Computed values

Formula	Symmetry	Case	Theory	Remark	Result
α-quartz SiO2	P3121	+0.75% biaxial strain in the (0001) plane	DFT-PBEsol	-	total energy per atom referenced to zero strain 0.075 meV per atom; avg. in-plane stress (+ = tension) 0.543 GPa
α-gallium(III) oxide	-	-0.5% biaxial strain parallel to (11-20)	DFT-PBE	-	total energy per atom referenced to zero strain 0.634 meV per atom; avg. in-plane stress (+ = tension) -1.744 GPa
NiFeSr2O6	P4/mmm	+3.38% shear deformation between [001] and [100]	MACE-MPA-0 (machine-learned potential)	-	total energy per atom referenced to zero strain 3.346 meV per atom; shear stress τ 2.638 GPa
SnSi3O8	Pmmm	-2% biaxial strain parallel to (001)	CHGNet 0.3.0 (machine-learned potential)	-	total energy per atom referenced to zero strain 16.66 meV per atom; avg. in-plane stress (+ = tension) -15.43 GPa
NiCoHfSi2	I-4m2	-2.4% (001) biaxial strain, out-of-plane dimension fixed	PET-MAD-S 1.6 (machine-learned potential)	-	total energy per atom referenced to zero strain 19.51 meV per atom; avg. in-plane stress (+ = tension) -10.59 GPa
Rh3Pt5	I4/mmm	+1% (001) biaxial strain, out-of-plane dimension fixed	PET-OMat-S (machine-learned potential)	-	total energy per atom referenced to zero strain 4.557 meV per atom; avg. in-plane stress (+ = tension) 4.751 GPa
SiGe	P-3m1	+2.4% biaxial strain parallel to (11-20)	BLYP	-	total energy per atom referenced to zero strain 11.45 meV per atom; avg. in-plane stress (+ = tension) 3.200 GPa
klockmannite copper(II) selenide	-	-1% uniaxial strain parallel to [0001]	PET-OMAD-S (machine-learned potential)	-	total energy per atom referenced to zero strain 0.692 meV per atom; axial stress under uniaxial loading (tensile positive) -1.204 GPa
Nb2AsP	Pc	-0.5% uniaxial strain parallel to [100]	DFT-PBEsol	-	total energy per atom referenced to zero strain 0.547 meV per atom; axial stress under uniaxial loading (tensile positive) -1.895 GPa
scandium aluminate perovskite	Pnma	+1.5% biaxial strain parallel to (010)	rigid-ion Morse (force field)	-	total energy per atom referenced to zero strain 5.368 meV per atom; avg. in-plane stress (+ = tension) 5.837 GPa
NiCu7	Fm-3m	-2.4% biaxial strain parallel to (001)	PET-OMat-S (machine-learned potential)	-	total energy per atom referenced to zero strain 6.936 meV per atom; avg. in-plane stress (+ = tension) -4.207 GPa
EuH2	Pnma	-1.5% biaxial strain in the (001) plane	SevenNet-l3i5+D3(BJ) (machine-learned potential)	-	total energy per atom referenced to zero strain 1.532 meV per atom; avg. in-plane stress (+ = tension) -1.279 GPa
Mn3NiLi2O8	R-3m	-0.5% biaxial strain parallel to (0001)	SevenNet-l3i5+D3(BJ) (machine-learned potential)	not the ground state	total energy per atom referenced to zero strain 0.372 meV per atom; avg. in-plane stress (+ = tension) -1.207 GPa
Ge3Si	P3m1	-1.5% biaxial strain parallel to (0001)	GFN1-xTB (tight binding)	-	total energy per atom referenced to zero strain 5.476 meV per atom; avg. in-plane stress (+ = tension) -2.494 GPa
rock-salt lanthanum arsenide	Fm-3m	+4.5% biaxial strain parallel to (001)	SevenNet-l3i5 (machine-learned potential)	-	total energy per atom referenced to zero strain 50.42 meV per atom; avg. in-plane stress (+ = tension) 5.491 GPa
ScAl3C3	P63/mmc	+1% uniaxial strain along [0001]	DFT (LDA)	-	total energy per atom referenced to zero strain 1.037 meV per atom; axial stress under uniaxial loading (tensile positive) 3.014 GPa
ferroelectric LiTaO3	R3c	-1% uniaxial strain along [11-20]	PET-MAD-S 1.6 (machine-learned potential)	-	total energy per atom referenced to zero strain 0.674 meV per atom; axial stress under uniaxial loading (tensile positive) -2.061 GPa
MoWTa2Se8	P3m1	+1.5% biaxial strain parallel to (0001)	PBE+D3(BJ)	-	total energy per atom referenced to zero strain 5.807 meV per atom; avg. in-plane stress (+ = tension) 3.075 GPa
Co3Ti3Ge2Si	P-6	-2% biaxial strain parallel to (0001)	SevenNet-0 (machine-learned potential)	-	total energy per atom referenced to zero strain 5.963 meV per atom; avg. in-plane stress (+ = tension) -3.733 GPa
PbSe	-	sheet, +1% uniaxial strain in its plane, at right angles to a shortest lattice vector, other dimensions held	PET-OMat-S (machine-learned potential)	-	total energy per atom referenced to zero strain 0.712 meV per atom; σ2D (uniaxial, tensile positive) 0.471 N/m
ZnCd2S2Se	Imm2	-2.4% (010) biaxial strain, out-of-plane dimension fixed	DFT-PBE	-	total energy per atom referenced to zero strain 12.99 meV per atom; avg. in-plane stress (+ = tension) -3.322 GPa
TiZrBa2O6	Fm-3m	+1.6% (110) biaxial strain, out-of-plane dimension fixed	DFT-PBEsol	-	total energy per atom referenced to zero strain 8.025 meV per atom; avg. in-plane stress (+ = tension) 6.063 GPa
CoSbO4	I-4m2	-1.6% biaxial strain in the (100) plane	SevenNet-l3i5 (machine-learned potential)	-	total energy per atom referenced to zero strain 4.068 meV per atom; avg. in-plane stress (+ = tension) -3.373 GPa
matlockite (PbFCl)	P4/nmm	uniaxial ε_[001] = -4.5%, ε⊥ = 0	DFT-PBE	-	total energy per atom referenced to zero strain 8.724 meV per atom; axial stress under uniaxial loading (tensile positive) -3.235 GPa
TiZr6N7	R-3m	+1.5% (0001) biaxial strain, out-of-plane dimension fixed	PET-OMat-S (machine-learned potential)	-	total energy per atom referenced to zero strain 8.717 meV per atom; avg. in-plane stress (+ = tension) 7.663 GPa
zirconium titanate (ZrTiO4)	Pmmm	+1% uniaxial strain parallel to [001]	rigid-ion Morse (force field)	-	total energy per atom referenced to zero strain 1.501 meV per atom; axial stress under uniaxial loading (tensile positive) 4.061 GPa
zinc-blende gallium nitride	-	-0.75% biaxial strain parallel to (001)	MACE-MPA-0 (machine-learned potential)	-	total energy per atom referenced to zero strain 0.887 meV per atom; avg. in-plane stress (+ = tension) -1.627 GPa
MoWS2Se2	P-6m2	+1.5% biaxial strain parallel to (0001)	DFT (LDA)	-	total energy per atom referenced to zero strain 6.389 meV per atom; avg. in-plane stress (+ = tension) 3.918 GPa
Sn2RbKO3	R-3m	-0.8% biaxial strain parallel to (0001)	DFT (LDA)	-	total energy per atom referenced to zero strain 1.196 meV per atom; avg. in-plane stress (+ = tension) -0.941 GPa
Mo6W	R-3	-3% biaxial strain parallel to (0001)	EAM (force field)	-	total energy per atom referenced to zero strain 40.85 meV per atom; avg. in-plane stress (+ = tension) -14.01 GPa
InSc2N3	P-3m1	-2.4% biaxial strain parallel to (0001)	DFT-PBE	-	total energy per atom referenced to zero strain 20.65 meV per atom; avg. in-plane stress (+ = tension) -11.56 GPa
AlGaIn3Sb5	Cm	+3% biaxial strain parallel to (100)	PET-OMat-S+D3(BJ) (machine-learned potential)	-	total energy per atom referenced to zero strain 14.89 meV per atom; avg. in-plane stress (+ = tension) 2.337 GPa